r²SCAN+rVV10 run on Ni2Si3 in P63/mmc, Co substituting for Ni, 1 in 12 finished: mean density of states in a window of roughly ±0.4 eV centred on EF = 0.277 states/eV per atom
HSE06 run on Nb3V2CN4 in P3m1 finished: mean density of states in a window of roughly ±0.4 eV centred on EF = 0.291 states/eV per atom
r²SCAN+D3(BJ)-ATM run on HfV₆Ga₆ in Immm, #71 finished: mean density of states in a window of roughly ±0.4 eV centred on EF = 0.783 states/eV per atom
vdW-DF-C09 run on Ca2Co4Ge3P in P4mm, neutral Ge-on-P antisite, 40-atom cell finished: mean density of states in a window of roughly ±0.4 eV centred on EF = 0.631 states/eV per atom, spin polarization near the Fermi level = 2.20 %, total magnetic moment per cell = 0.836 μ_B, maximum site-projected spin moment = 0.108 μ_B